DFT results

- reaction Ru(EtCp)(dmpd)* → Ru(CH3C(CH)CHC(CH2)CH3)(EtCp)* + H* on Ru(0001) precovered with 0.6 dmpd per nm², 1.59 nm² cell, dmpd: 2,4-dimethylpentadienyl: harmonic transition-state theory on RPBE//rev-vdW-DF2 (remark: may be too fast, as any rise to the separated fragments isn't counted; the reactant is unbound in this method, so this means little) log10 k_fwd (s⁻¹) at 200 °C -6.7, log10 k_fwd (s⁻¹) at 300 °C -3.6, log10 k_fwd (s⁻¹) at 400 °C -1.4
- dissociation of adsorbed SiC into C* and Si* on Ir(111): harmonic transition-state theory on optB88-vdW//rev-vdW-DF2 (remark: the same calculation in rev-vdW-DF2 missed its lab check on barriers) log10 k_fwd (s⁻¹) at 200 °C 10.4, log10 k_fwd (s⁻¹) at 300 °C 10.7, log10 k_fwd (s⁻¹) at 400 °C 11.0, log10 of the backward rate constant in site⁻¹ s⁻¹ at 300 °C and unit coverages 6.3
- reaction H2* → 2 H* on Al/Ni-terminated NiAl(110) precovered with 12.8 Al per nm², simulation cell of 0.94 nm² in the surface plane: harmonic transition-state theory on optB88-vdW//rev-vdW-DF2 (remark: the same calculation in rev-vdW-DF2 missed its lab check on clean surfaces' barriers) log10 k_fwd (s⁻¹) at 200 °C 0.1, log10 k_fwd (s⁻¹) at 300 °C 1.7, log10 k_fwd (s⁻¹) at 400 °C 2.8, log10 of the backward rate constant in site⁻¹ s⁻¹ at 300 °C and unit coverages 3.8, log₁₀ of the surface reaction probability per collision from the gas phase at 300 °C -9.7
- H transfer from adsorbed (CH₃)₃CNH to the Mo/Si-terminated tetragonal MoSi₂(110) surface to give (CH₃)₃CN* and H*: harmonic transition-state theory on RPBE//rev-vdW-DF2 log10 k_fwd (s⁻¹) at 200 °C 6.1, log10 k_fwd (s⁻¹) at 300 °C 7.4, log10 k_fwd (s⁻¹) at 400 °C 8.3, log10 of the backward rate constant in site⁻¹ s⁻¹ at 300 °C and unit coverages 0.5
- the reaction Mo(CO)2(NO)* → Mo(CO)2* + NO* on Mo(321): harmonic transition-state theory on RPBE//rev-vdW-DF2 (remark: the saddle has no imaginary mode on a rigid slab) log10 k_fwd (s⁻¹) at 200 °C 7.5, log10 k_fwd (s⁻¹) at 300 °C 8.5, log10 k_fwd (s⁻¹) at 400 °C 9.1, log10 of the backward rate constant in site⁻¹ s⁻¹ at 300 °C and unit coverages 6.5
- NCCN* → CCN* + N* on Rh(111): harmonic transition-state theory on RPBE//rev-vdW-DF2 log10 k_fwd (s⁻¹) at 200 °C 4.9, log10 k_fwd (s⁻¹) at 300 °C 6.3, log10 k_fwd (s⁻¹) at 400 °C 7.3, log10 of the backward rate constant in site⁻¹ s⁻¹ at 300 °C and unit coverages -1.8
- MoO(NH)(OH)_ads → MoO(NH)_ads + OH_ads on Mo₂N(001) (β phase, Mo/N surface termination): harmonic transition-state theory on rev-vdW-DF2 (remark: this method missed its lab check on barriers; the program warned about an electronic state) log10 k_fwd (s⁻¹) at 200 °C 7.3, log10 k_fwd (s⁻¹) at 300 °C 8.3, log10 k_fwd (s⁻¹) at 400 °C 9.0, log10 of the backward rate constant in site⁻¹ s⁻¹ at 300 °C and unit coverages 7.9
- dissociation step TiI(a) → Ti(a) + I(a) on TiAl(110) (γ phase, Al termination): harmonic transition-state theory on r²SCAN+rVV10//rev-vdW-DF2 (remark: the same calculation in rev-vdW-DF2 missed its lab check on barriers; the energy of spin polarization is rev-vdW-DF2's; the slab's lower magnetic state isn't used) log10 k_fwd (s⁻¹) at 200 °C 1.7, log10 k_fwd (s⁻¹) at 300 °C 3.5, log10 k_fwd (s⁻¹) at 400 °C 4.8, log10 of the backward rate constant in site⁻¹ s⁻¹ at 300 °C and unit coverages 11.7
- CNH* dissociation into NH* and C* on W(110): harmonic transition-state theory on r²SCAN+rVV10//rev-vdW-DF2 (remark: the same calculation in rev-vdW-DF2 missed its lab check on barriers) log10 k_fwd (s⁻¹) at 200 °C 2.8, log10 k_fwd (s⁻¹) at 300 °C 4.6, log10 k_fwd (s⁻¹) at 400 °C 5.9, log10 of the backward rate constant in site⁻¹ s⁻¹ at 300 °C and unit coverages -7.5
- surface reaction PtCl₂(CO)* → PtCl(CO)* + Cl* on the Si-terminated PtSi(011) surface (axes b < a < c): harmonic transition-state theory on RPBE//rev-vdW-DF2 (remark: the saddle is mainly another motion than the bond's breaking; further bonds break past the saddle) log10 k_fwd (s⁻¹) at 200 °C 11.3, log10 k_fwd (s⁻¹) at 300 °C 11.5, log10 k_fwd (s⁻¹) at 400 °C 11.6, log10 of the backward rate constant in site⁻¹ s⁻¹ at 300 °C and unit coverages 0.3
- elementary step SiH₃CH₃* + * → CH₃* + SiH₃* on tetragonal WSi₂(112) with Si termination: harmonic transition-state theory on RPBE//rev-vdW-DF2 (remark: the reactant is unbound in this method, so this means little) log10 k_fwd (s⁻¹) at 200 °C -4.0, log10 k_fwd (s⁻¹) at 300 °C -1.4, log10 k_fwd (s⁻¹) at 400 °C 0.4
- adsorbed-state dissociation Rh(CH₃C(O)CC(CH₃)O)* → Rh* + CH₃C(O)CC(CH₃)O* on RhAl(110) terminated by both Al and Rh: harmonic transition-state theory on rev-vdW-DF2 (remark: this method missed its lab check on barriers) log10 k_fwd (s⁻¹) at 200 °C 10.5, log10 k_fwd (s⁻¹) at 300 °C 11.0, log10 k_fwd (s⁻¹) at 400 °C 11.3, log10 of the backward rate constant in site⁻¹ s⁻¹ at 300 °C and unit coverages 11.3
- reaction Cu(hfac)* + O* → Cu* + CF3C(O)2CHC(CF3)O* on Cu(111), hfac: hexafluoroacetylacetonate: harmonic transition-state theory on r²SCAN+rVV10//rev-vdW-DF2 (remark: the same calculation in rev-vdW-DF2 missed its lab check on barriers; the saddle is only one stage's, and another may be higher; DFT didn't follow the whole path) log10 of the forward rate constant in site⁻¹ s⁻¹ at 200 °C and unit coverages 7.2, log10 of the forward rate constant in site⁻¹ s⁻¹ at 300 °C and unit coverages 7.9, log10 of the forward rate constant in site⁻¹ s⁻¹ at 400 °C and unit coverages 8.5, log10 of the backward rate constant in site⁻¹ s⁻¹ at 300 °C and unit coverages 11.7
- reaction cyclo[C(CH2CH3)CH2CH2CHCH]* → EtCpH* + H* on Co/Si-terminated CoSi2(110), EtCpH: 1-ethylcyclopentadiene: harmonic transition-state theory on r²SCAN+rVV10//rev-vdW-DF2 (remark: the same calculation in rev-vdW-DF2 missed its lab check on barriers) log10 k_fwd (s⁻¹) at 200 °C 8.5, log10 k_fwd (s⁻¹) at 300 °C 9.2, log10 k_fwd (s⁻¹) at 400 °C 9.7, log10 of the backward rate constant in site⁻¹ s⁻¹ at 300 °C and unit coverages 6.8
- reaction Ti(CH3NCH2)* → Ti* + CH3NCH2* on Si-terminated C49-TiSi2(021) (axes a < c < b): harmonic transition-state theory on optB88-vdW//rev-vdW-DF2 (remark: the same calculation in rev-vdW-DF2 missed its lab check on barriers; the surface itself rearranges) log10 k_fwd (s⁻¹) at 200 °C -0.5, log10 k_fwd (s⁻¹) at 300 °C 1.7, log10 k_fwd (s⁻¹) at 400 °C 3.2, log10 of the backward rate constant in site⁻¹ s⁻¹ at 300 °C and unit coverages 6.6
- splitting of CH₂OH* into co-products CH₂* and OH* on the (111) face of nickel: harmonic transition-state theory on rev-vdW-DF2 (remark: this method missed its lab check on barriers) log10 k_fwd (s⁻¹) at 200 °C 7.1, log10 k_fwd (s⁻¹) at 300 °C 8.2, log10 k_fwd (s⁻¹) at 400 °C 8.9, log10 of the backward rate constant in site⁻¹ s⁻¹ at 300 °C and unit coverages 1.2